Ru(0001)-p(2×2)-O (θ = 1/4, hcp sites), surface Ru atom (bonded to H and 9 Ru; 1.2 Å below the adsorbate-free surface's top heavy atom; one of 2 alike) beside reacted SiH3(NMe2) (split into C2H7NSi (on Ru) and 2 × H (on Ru)), θ = 0.99 nm⁻² by r²SCAN+rVV10 (remark: other products may be lower) → bonded Ru–H distance 1.88 Å, Ru-Ru bond length (min) 2.56 Å, longest Ru–Ru bond 2.72 Å